Calculated properties

Heusler ScPd2Al was studied in r2SCAN, where its compression modulus equals 143 GPa.
Within r2SCAN, the Cu3 La1 O4 (211) surface [Pm-3n] is found to have a work function of 4.62 eV.
Within r²SCAN+rVV10, AgPSe [Pnma] is found to have an E_f of -0.06 eV atom⁻¹.
the I1 Sb2 Te1 (0001) surface [R-3m] was studied in RPBE, where its DFT-RPBE adsorption energy E_ads of H equals 1.23 eV.
Al24 Ga7 N32 Y1 [Cm] was studied in r²SCANh, where its magnetic moment equals 0.00 μB/atom.
Ba2MgSi2O7 [P-421m] was studied in HSE06, where its calculated smallest direct gap equals 6.43 eV.
Within r²SCAN+U+rVV10, the Mn1 O6 Rb1 W1 Y1 (001) surface [P21] is found to have a surface energy γ of 0.57 J m⁻².
Within r²SCAN+rVV10, Br1 La5 Sb4 [Immm] is found to have a magnetic moment of 0.00 μB/atom.
Ir1 O16 Si7 [C2] was studied in HSE06, on the structure from r²SCAN, of the electrons alone, at long wavelengths, where its optical index n equals 1.552 and its optical birefringence equals 0.112.
Within HSE06 (on a learned potential's structures, which DFT didn't relax again where its forces were small, with any size correction from that potential's own relaxations, and in HSE06's lattice), Al2 Ge1 Mg1 N4 [Pc] (ion: Cu, by: interstitial, directions: 1) is found to have an E_m (Cu_i, lowest-barrier path, HSE06) of 0.325 eV.
CuC2N3H2 [P-1] was studied in r²SCAN+rVV10, where its modulus of rigidity (G) equals 13 GPa and its E-modulus equals 34 GPa.
Within r2SCAN, the (110) surface of monoclinic InVO4 [C2/m] is found to have a VBM depth below vacuum of 7.07 eV.
Within r2SCAN, lambda-MoFe2 is found to have a compression modulus of 201 GPa.
Hf5 N6 Ti1 [C2/m] was studied in r2SCAN, where its volume per atom equals 11.3 Å³/atom.
Within HSE06, Cd2 Li2 O9 W2 [P-3c1] is found to have a magnetic moment of 0.00 μB/atom.
Within r2SCAN, Cr3 Ni12 Zn1 [P4/mmm] is found to have a density ρ of 8.72 g cm⁻³, an energy above the convex hull of competing phases of 30 meV/atom, a cohesive energy (E_coh) of 4.24 eV atom⁻¹ and a total DOS at the Fermi energy of 1.01 per eV per atom.
Mn1 Ni3 Sc2 [P63/mmc] was studied in r2SCAN, where its magnetic moment equals 0.59 μB/atom.
the In4 Pd2 Sc1 (100) surface [P4/mmm] was studied in r2SCAN, where its work function equals 4.01 eV.
the Ac1 Al1 Ca1 (11-24) surface [P63/mmc] was studied in r2SCAN, where its surface energy γ equals 0.87 J m⁻².
F1 Nb1 O4 Zr1 [Cc] was studied in r2SCAN, where its volume per atom equals 12.9 Å³/atom.
Ba2CuO2Br [R-3m] was studied in the study of doping limits (r²SCAN, against HSE06's band edges), where its n-type dopability limit below the conduction-band minimum (CBM) equals 0.87 eV and its p-type Fermi-level pinning energy above the valence-band maximum equals 0.04 eV.
Within r2SCAN, N1 Th1 Zr3 [P21] (without spin polarization) is found to have a volume per atom of 21.4 Å³/atom.
Al2 Au1 Ti1 [P4/mmm] was studied in r2SCAN, where its magnetic moment equals 0.00 μB/atom.
Within r2SCAN, Ho1 Pt1 Sn1 [P-62m] (remark: 4f moments left out) is found to have a magnetic moment of 0.00 μB/atom.
Within r²SCAN, harmonic, Al36 Ir1 Ti36 Zr35 [R-3m] (element: Ir) is found to have a r2SCAN-calculated lowest optical vibrational frequency at Γ (minus sign for imaginary modes) of 33 cm^-1, a r2SCAN maximum zone-center phonon frequency without the nonanalytic correction of 347 cm^-1, a r²SCAN minimum phonon frequency (negative if imaginary, otherwise set to 0) of 0 cm^-1, an ω_max (r2SCAN) of 347 cm^-1, a mode-averaged phonon frequency ω_avg from the r2SCAN meta-GGA of 207 cm^-1 and a first phonon band gap edge ratio from r2SCAN (upper/lower, 1 when there is no gap) of 1.03.
Co14Pd2Si16C [P1] (no spin) was studied in r2SCAN, where its density ρ equals 6.41 g cm⁻³, its cohesive energy (E_coh) equals 5.08 eV atom⁻¹ and its total DOS at the Fermi energy equals 0.179 per eV per atom.
Within r2SCAN, NiAuIn2 [Fm-3m] is found to have an E_f of -0.02 eV atom⁻¹.
olivine-type Mg2GeSe4 was studied in the study of doping limits (r²SCAN+rVV10, against HSE06's band edges), where its n-type dopability limit below the conduction-band minimum (CBM) equals 0.29 eV and its p-type Fermi-level pinning energy above the valence-band maximum equals 0.18 eV.
Pd3CuZn4 [P4/mmm] was studied in r2SCAN, where its modulus of rigidity (G) equals 44 GPa and its E-modulus equals 120 GPa.
The (01-11) surface of HgBiSb [P3m1] was studied in r2SCAN, where its surface energy γ equals 0.29 J m⁻².
Experimentally, V3O7 (C2/c) has a formation enthalpy of -2327.9 kJ/mol, or -2.4127 eV/atom (298 K). Within r²SCAN+U, V3O7 [C2/c] is found to have an E_f of -2.35 eV atom⁻¹.
Within r2SCAN, Hf1 N4 Zr2 [Pnma] is found to have a volume per atom of 11.7 Å³/atom.